First-principles data

According to r2SCAN+rVV10, amorphous In–Mg–W–O (25.6 at.% In, 7.3 at.% Mg, 5.4 at.% W and 61.8 at.% O) (remark: a learned potential made the glass; this method failed its lab check; its conductivities tend to be low) has a Allen-Feldman thermal conductivity at 300 K of 0.747 W/(m K) and a thermal diffusivity at 300 K of 0.302 mm²/s.
At the r2SCAN+rVV10 level, amorphous SbTeSe (atomic ratio Sb:Te:Se = 5:23:72) (remark: a learned potential made the glass; this method failed its lab check; its conductivities tend to be low) shows a Allen-Feldman thermal conductivity at 300 K of 0.139 W/(m K) and a thermal diffusivity at 300 K of 0.110 mm²/s.
At the r2SCAN+rVV10 level, amorphous SiSe (atomic ratio Si:Se = 24:76) (remark: a learned potential made the glass; this method failed its lab check; its conductivities tend to be low) shows a Allen-Feldman thermal conductivity at 300 K of 0.139 W/(m K) and a thermal diffusivity at 300 K of 0.117 mm²/s.
According to r2SCAN+rVV10, amorphous Al–Si–Hf–O (16.6 at.% Al, 13.7 at.% Si, 5.8 at.% Hf and 63.9 at.% O) (remark: a learned potential made the glass; this method failed its lab check; its conductivities tend to be low) has a Allen-Feldman thermal conductivity at 300 K of 0.878 W/(m K) and a thermal diffusivity at 300 K of 0.410 mm²/s.
According to r2SCAN+rVV10, amorphous Zr–La–O–N (32.3 at.% Zr, 2.8 at.% La, 57.1 at.% O and 7.8 at.% N) (remark: a learned potential made the glass; this method failed its lab check; its conductivities tend to be low) has a Allen-Feldman thermal conductivity at 300 K of 0.998 W/(m K) and a thermal diffusivity at 300 K of 0.403 mm²/s.
According to r2SCAN+rVV10, amorphous Sb36Ge31Se33 (remark: a learned potential made the glass; this method failed its lab check; its conductivities tend to be low) has a Allen-Feldman thermal conductivity at 300 K of 0.173 W/(m K) and a thermal diffusivity at 300 K of 0.125 mm²/s.
According to r2SCAN+rVV10, amorphous Hf–Al–Nb–O (18.6 at.% Hf, 13.7 at.% Al, 2.8 at.% Nb and 64.9 at.% O) (remark: a learned potential made the glass; this method failed its lab check; its conductivities tend to be low) has a Allen-Feldman thermal conductivity at 300 K of 0.855 W/(m K) and a thermal diffusivity at 300 K of 0.344 mm²/s.
According to r2SCAN+rVV10, amorphous Si68Ca32 oxynitride with 18% N (remark: a learned potential made the glass; this method failed its lab check; its conductivities tend to be low) has a Allen-Feldman thermal conductivity at 300 K of 0.871 W/(m K) and a thermal diffusivity at 300 K of 0.441 mm²/s.
According to r2SCAN+rVV10, amorphous Hf48Ba40Ti12 oxide (remark: a learned potential made the glass; this method failed its lab check; its conductivities tend to be low) has a Allen-Feldman thermal conductivity at 300 K of 0.566 W/(m K) and a thermal diffusivity at 300 K of 0.274 mm²/s.
At the r2SCAN+rVV10 level, amorphous Sn–Hf–O (24.7 at.% Sn, 8.7 at.% Hf and 66.7 at.% O) (remark: a learned potential made the glass; this method failed its lab check; its conductivities tend to be low) shows a Allen-Feldman thermal conductivity at 300 K of 0.800 W/(m K) and a thermal diffusivity at 300 K of 0.323 mm²/s.
At the r2SCAN+rVV10 level, amorphous GeSbTeSe (atomic ratio Ge:Sb:Te:Se = 9:17:10:64) (remark: a learned potential made the glass; this method failed its lab check; its conductivities tend to be low) shows a Allen-Feldman thermal conductivity at 300 K of 0.148 W/(m K) and a thermal diffusivity at 300 K of 0.115 mm²/s.
At the r2SCAN+rVV10 level, amorphous Hf–Ta–O (17.4 at.% Hf, 13.7 at.% Ta and 68.9 at.% O) (remark: a learned potential made the glass; this method failed its lab check; its conductivities tend to be low) shows a Allen-Feldman thermal conductivity at 300 K of 0.717 W/(m K) and a thermal diffusivity at 300 K of 0.306 mm²/s.
At the r2SCAN+rVV10 level, amorphous Hf–Zr–Ti–O (18.3 at.% Hf, 8.7 at.% Zr, 6.3 at.% Ti and 66.7 at.% O) (remark: a learned potential made the glass; this method failed its lab check; its conductivities tend to be low) shows a Allen-Feldman thermal conductivity at 300 K of 0.903 W/(m K) and a thermal diffusivity at 300 K of 0.350 mm²/s.
According to r2SCAN+rVV10, amorphous Hf–Ti–Al–O (21.6 at.% Hf, 6.5 at.% Ti, 6.2 at.% Al and 65.6 at.% O) (remark: a learned potential made the glass; this method failed its lab check; its conductivities tend to be low) has a Allen-Feldman thermal conductivity at 300 K of 0.876 W/(m K) and a thermal diffusivity at 300 K of 0.339 mm²/s.
At the r2SCAN+rVV10 level, amorphous Si–Al–O–N (36.1 at.% Si, 4.5 at.% Al, 20.8 at.% O and 38.7 at.% N) (remark: a learned potential made the glass; this method failed its lab check; its conductivities tend to be low) shows a Allen-Feldman thermal conductivity at 300 K of 1.30 W/(m K) and a thermal diffusivity at 300 K of 0.630 mm²/s.
At the r2SCAN+rVV10 level, amorphous Al68Ti20Si12 oxide (remark: a learned potential made the glass; this method failed its lab check; its conductivities tend to be low) shows a Allen-Feldman thermal conductivity at 300 K of 1.33 W/(m K) and a thermal diffusivity at 300 K of 0.544 mm²/s.
According to r2SCAN+rVV10, amorphous Al–Mg–Si–O (16.1 at.% Al, 12.4 at.% Mg, 11.6 at.% Si and 59.8 at.% O) (remark: a learned potential made the glass; this method failed its lab check; its conductivities tend to be low) has a Allen-Feldman thermal conductivity at 300 K of 1.23 W/(m K) and a thermal diffusivity at 300 K of 0.533 mm²/s.
At the r2SCAN+rVV10 level, amorphous Hf59Al30Ti11 oxide (remark: a learned potential made the glass; this method failed its lab check; its conductivities tend to be low) shows a Allen-Feldman thermal conductivity at 300 K of 0.840 W/(m K) and a thermal diffusivity at 300 K of 0.335 mm²/s.
According to r2SCAN+rVV10, amorphous Hf–Zr–O (29 at.% Hf, 4.3 at.% Zr and 66.7 at.% O) (remark: a learned potential made the glass; this method failed its lab check; its conductivities tend to be low) has a Allen-Feldman thermal conductivity at 300 K of 0.867 W/(m K) and a thermal diffusivity at 300 K of 0.341 mm²/s.
At the r2SCAN+rVV10 level, amorphous Hf67Nb33 oxide (remark: a learned potential made the glass; this method failed its lab check; its conductivities tend to be low) shows a Allen-Feldman thermal conductivity at 300 K of 0.814 W/(m K) and a thermal diffusivity at 300 K of 0.335 mm²/s.
At the r2SCAN+rVV10 level, amorphous GeSbSe (atomic ratio Ge:Sb:Se = 22:22:56) (remark: a learned potential made the glass; this method failed its lab check; its conductivities tend to be low) shows a Allen-Feldman thermal conductivity at 300 K of 0.161 W/(m K) and a thermal diffusivity at 300 K of 0.121 mm²/s.
According to r2SCAN+rVV10, amorphous AsTeSe (atomic ratio As:Te:Se = 26:40:34) (remark: a learned potential made the glass; this method failed its lab check; its conductivities tend to be low) has a Allen-Feldman thermal conductivity at 300 K of 0.135 W/(m K) and a thermal diffusivity at 300 K of 0.109 mm²/s.
According to r2SCAN+rVV10, amorphous Zn–Sn–Zr–Al–O (11.1 at.% Zn, 10.7 at.% Sn, 8.4 at.% Zr, 8.1 at.% Al and 61.6 at.% O) (remark: a learned potential made the glass; this method failed its lab check; its conductivities tend to be low) has a Allen-Feldman thermal conductivity at 300 K of 0.868 W/(m K) and a thermal diffusivity at 300 K of 0.345 mm²/s.
According to r2SCAN+rVV10, amorphous Ti–Ta–Al–O (17 at.% Ti, 11.5 at.% Ta, 3.5 at.% Al and 68 at.% O) (remark: a learned potential made the glass; this method failed its lab check; its conductivities tend to be low) has a Allen-Feldman thermal conductivity at 300 K of 0.849 W/(m K) and a thermal diffusivity at 300 K of 0.358 mm²/s.